Simulation summary

r2SCAN+rVV10 run on WMoCl₆ (P1) finished: average volume per atom = 22.3 Å³ per atom
PBE run on Ir₃Zn (Pm3̄m) finished: net magnetization = 0.00 Bohr magnetons per atom
PBE run on Tm3Ag7In2 (P-3m1) finished: mass density = 9.97 g/cc, energy above the lowest-energy combination of other phases = 21 meV/atom, DOS at the Fermi level = 0.48 per eV per atom
r²SCAN run on CrNiP₂ (P2₁/m) finished: average volume per atom = 12.2 Å³ per atom
r2SCAN+U+rVV10 run on FeWCl₆ (Cc) finished: mass density = 3.97 g/cc
PBE run on AgCuS₄ (P2₁/c) finished: average volume per atom = 18.2 Å³ per atom
r²SCAN run on NaPd2P2 (I4/mmm) finished: heat of formation = -0.58 eV per atom
r²SCAN run on CaGeSi (P6₃mc), NSP calculation finished: average volume per atom = 22.6 Å³ per atom
r²SCAN run on CeTa₃O₉ (Ima2) finished: mass density = 7.55 g/cc, cohesive energy = 7.34 eV per atom
r²SCAN run on LaBi2O4I (P4/mmm) finished: heat of formation = -2.05 eV per atom
PBE run on LaOs₄B₄ (F4̄3m) finished: mass density = 13.59 g/cc, energy above the lowest-energy combination of other phases = 373 meV/atom, cohesive energy = 6.99 eV per atom, DOS at the Fermi level = 0.42 per eV per atom
rev-vdW-DF2 run on Ca₂PoBr₂ (R3̄m) finished: mass density = 4.48 g/cc